Calculated properties

Formula	Case	Method	Remark	Fermi level below the valence band edge (undoped host with as many holes in jellium) [eV]
InAs:Ca (F-43m, N_Ca = 5.6×10²⁰ cm⁻³, 3.12% of In sites)	regular array of uncharged dopant atoms, r2SCAN+rVV10-optimized cell of the undoped host, spin-orbit effects omitted	LAK on r2SCAN geometries	not checked against measurements	0.175